r²SCAN run on ThAl2Pt (Cmcm) (remark: doubtful: the cell and its end members may not have kept one structure) finished: energy relative to the composition-weighted average of ThPt₃ and ThAl₃ in their P63/mmc forms = -217.6 meV per atom